AgCl<sub>5</sub>RbTm [C2/c]
functional: r2SCAN+rVV10
enthalpy of formation: -2.1 eV per atom

Al<sub>12</sub>Mg<sub>3</sub>Zn [P4/mmm]
functional: r²SCAN
reflectivity for light of wavelength 450 nm: 89 %
reflectivity for light of wavelength 550 nm: 88 %
reflectivity for light of wavelength 633 nm: 85 %
reflectivity for light of wavelength 650 nm: 83 %

C<sub>14</sub>H<sub>34</sub>N<sub>12</sub>O<sub>12</sub>S<sub>4</sub> [P-1]
functional: HSE06
calculated E<sub>g</sub>^dir: 5.13 eV
calculated band gap with SOC: 5.13 eV

F<sub>12</sub>Pd<sub>3</sub>Rb<sub>2</sub>Zn [C2/m]
functional: r²SCAN
4p-projected electron count per Rb site in the occupied bands: 6.0
centroid of the occupied Rb 4p PDOS (E<sub>F</sub> = 0): -10.00 eV
3d-projected electron count per Zn site in the occupied bands: 9.9
centroid of the occupied Zn 3d PDOS (E<sub>F</sub> = 0): -4.71 eV
4d-projected electron count per Pd site in the occupied bands: 8.0
centroid of the occupied Pd 4d PDOS (E<sub>F</sub> = 0): -3.01 eV